Calculated properties

HSE06 on r²SCAN geometries gives an O atom (bonded to 1 In and 2 Ga; 3.71 Å from the defect) at interstitial H (charge -1; as a hydroxyl; nearest metals Ga at 2.4 Å, In at 2.5 Å, Zn at 2.6 Å, In at 2.6 Å and Ga at 3.5 Å) in InGaZnO$_4$ quenched into the amorphous state at 3 K ps⁻¹ (remark: such values missed their lab check; a learned potential made the glass; metals trap two of the electrons, and in HSE06 such forms are almost never as stable as charge +1; includes a lasting rearrangement of the glass) a quadrupole coupling C_Q of ¹⁷O of 6.12 MHz.